Simulation summary

compound; symmetry; system; method; remark; result
ScAl; Pm-3m; self-supporting film (orientation (110), thickness 1.19 nm), 5-layer slab at 300 K, current in the [1-10] direction; r²SCAN; not checked against measurements; "width-normalized ballistic conductance at ΔEF = -0.2 eV 4.42 G₀/nm; width-normalized ballistic conductance at ΔEF = -0.1 eV 4.94 G₀/nm; width-normalized ballistic conductance at ΔEF = +0.1 eV 6.28 G₀/nm; width-normalized ballistic conductance at ΔEF = +0.2 eV 6.91 G₀/nm"
Os; P63/mmc; free-standing 0.65 nm thick (0001) film, 3 atomic layers, with 7.7 F atoms/nm² adsorbed in an ordered layer on the top face, 300 K, current along [1-100]; RPBE on rescaled r²SCAN geometries; not checked against measurements; "width-normalized ballistic conductance at ΔEF = -0.2 eV 9.70 G₀/nm; width-normalized ballistic conductance at ΔEF = -0.1 eV 9.33 G₀/nm; width-normalized ballistic conductance at ΔEF = +0.1 eV 9.61 G₀/nm; width-normalized ballistic conductance at ΔEF = +0.2 eV 9.80 G₀/nm"
Rh; Fm-3m; self-supporting film (orientation (110), thickness 1.21 nm), thickness: 9 atomic layers, top-side adsorbate: ordered F at 9.8 atoms/nm², temperature: 300 K, transport direction: [1-10]; r²SCAN; "not checked against measurements; magnetic here, unlike the bulk, perhaps spuriously; functionals differ widely on its moments"; "width-normalized ballistic conductance at ΔEF = -0.2 eV 23.2 G₀/nm; width-normalized ballistic conductance at ΔEF = -0.1 eV 22.2 G₀/nm; width-normalized ballistic conductance at ΔEF = +0.1 eV 23.5 G₀/nm; width-normalized ballistic conductance at ΔEF = +0.2 eV 23.4 G₀/nm"
Co; P6_3/mmc; self-supporting film (orientation (0001), thickness 0.79 nm), thickness: 4 atomic layers, top-side adsorbate: ordered N at 9.6 atoms/nm², temperature: 300 K, transport direction: [11-20]; r²SCAN on rescaled PBEsol geometries; "not checked against measurements; a lower magnetic state may have been missed"; "width-normalized ballistic conductance at ΔEF = -0.2 eV 8.58 G₀/nm; width-normalized ballistic conductance at ΔEF = -0.1 eV 8.69 G₀/nm; width-normalized ballistic conductance at ΔEF = +0.1 eV 7.90 G₀/nm; width-normalized ballistic conductance at ΔEF = +0.2 eV 8.54 G₀/nm"
Ni2Al3; P-3m1; self-supporting film (orientation (10-10), thickness 2.84 nm), 25 atomic layers thick, Al-terminated top and bottom, current in the [0001] direction at 300 K; PBEsol on rescaled r²SCAN geometries; not checked against measurements; "width-normalized ballistic conductance at ΔEF = -0.2 eV 14.9 G₀/nm; width-normalized ballistic conductance at ΔEF = -0.1 eV 13.6 G₀/nm; width-normalized ballistic conductance at ΔEF = +0.1 eV 13.6 G₀/nm; width-normalized ballistic conductance at ΔEF = +0.2 eV 14.5 G₀/nm"
Nb3Al; Pm-3n; self-supporting film (orientation (110), thickness 1.01 nm), slab of 11 atomic planes cleaved to leave Nb 0.92 Å above the underlying Al plane on each face, conduction along [001] at 300 K; PBEsol on rescaled r²SCAN geometries; "not checked against measurements; functionals differ widely on its moments"; "Sharvin conductance per unit width 6.90 G₀/nm; ballistic conductance normalised to cross-sectional area 0.533 ×10¹⁵ S/m²; ratio of ballistic conductance per cross-sectional area to that of the bulk 0.551; σ/σ_bulk in the constant relaxation time approximation with τ = τ_bulk 0.370"
MoP; P-6m2; self-supporting film (orientation (0001), thickness 3.02 nm), 19 atomic layers thick, Mo-terminated top and bottom, top side covered with 5.5 ordered F adatoms per nm², current in the [1-100] direction at 300 K; PBEsol + non-self-consistent spin-orbit coupling on rescaled r²SCAN geometries; not checked against measurements; "width-normalized ballistic conductance at ΔEF = -0.2 eV 23.2 G₀/nm; width-normalized ballistic conductance at ΔEF = -0.1 eV 23.1 G₀/nm; width-normalized ballistic conductance at ΔEF = +0.1 eV 21.9 G₀/nm; width-normalized ballistic conductance at ΔEF = +0.2 eV 21.1 G₀/nm"
HfSi2; Cmcm; self-supporting film (orientation (001), thickness 1.82 nm), 10-layer slab at 300 K, current in the [1-10] direction; PBEsol + non-self-consistent spin-orbit coupling on rescaled r²SCAN geometries; not checked against measurements; "Sharvin conductance per unit width 4.11 G₀/nm; ballistic conductance normalised to cross-sectional area 0.176 ×10¹⁵ S/m²; ratio of ballistic conductance per cross-sectional area to that of the bulk 0.695; σ/σ_bulk in the constant relaxation time approximation with τ = τ_bulk 0.467"
Re; P63/mmc; free-standing 2.9 nm thick (0001) film, 13 atomic layers, 300 K, current along [1-100]; PBEsol on rescaled r²SCAN geometries; "not checked against measurements; a lower magnetic state may have been missed"; "Sharvin conductance per unit width 42.7 G₀/nm; ballistic conductance normalised to cross-sectional area 1.14 ×10¹⁵ S/m²; ratio of ballistic conductance per cross-sectional area to that of the bulk 0.990; σ/σ_bulk in the constant relaxation time approximation with τ = τ_bulk 0.959"
TaSi2; P6_222; self-supporting film (orientation (10-10), thickness 1.61 nm), 23 atomic planes, both surfaces truncated at the Si plane 0.66 Å above the next Si plane, current in the [0001] direction at 300 K; RPBE on rescaled r²SCAN geometries; not checked against measurements; "width-normalized ballistic conductance at ΔEF = -0.2 eV 3.78 G₀/nm; width-normalized ballistic conductance at ΔEF = -0.1 eV 4.61 G₀/nm; width-normalized ballistic conductance at ΔEF = +0.1 eV 5.70 G₀/nm; width-normalized ballistic conductance at ΔEF = +0.2 eV 5.05 G₀/nm"
Pt2Si; I4/mmm; self-supporting film (orientation (112), thickness 1.22 nm), 6-layer slab at 300 K, current in the [11-1] direction; PBEsol on rescaled r²SCAN geometries; not checked against measurements; "width-normalized ballistic conductance at ΔEF = -0.2 eV 9.34 G₀/nm; width-normalized ballistic conductance at ΔEF = -0.1 eV 9.08 G₀/nm; width-normalized ballistic conductance at ΔEF = +0.1 eV 8.23 G₀/nm; width-normalized ballistic conductance at ΔEF = +0.2 eV 10.2 G₀/nm"
Au; Fm-3m; self-supporting film (orientation (111), thickness 0.71 nm), thickness: 3 atomic layers, top-side adsorbate: ordered Cl at 6.8 atoms/nm², temperature: 300 K, transport direction: [10-1]; RPBE on rescaled r²SCAN geometries; "not checked against measurements; the adsorbed atoms are so close that they probably repel and overlap"; "Sharvin conductance per unit width 6.00 G₀/nm; ballistic conductance normalised to cross-sectional area 0.639 ×10¹⁵ S/m²; ratio of ballistic conductance per cross-sectional area to that of the bulk 0.732; σ/σ_bulk in the constant relaxation time approximation with τ = τ_bulk 0.466; ballistic conductance relative to the clean film along the same crystal direction 0.686"